crystal & case & functional & remark & mean ICOHP of the intact back bonds to Ge before the modification (surface Ge bonded to 1 F of the added atoms) [eV] & mean ICOHP of the intact back bonds to Ge after the modification (surface Ge bonded to 1 F of the added atoms) [eV] \\
\hline
Ge(110) bearing one H per top Ge atom, following adsorption of 0.7 HF per nm² & 1.36 nm² cell & r²SCAN+rVV10 & a rebuilt layer, which a real surface needn't reach; from a provisional projection & -5.32 & -5.35 \\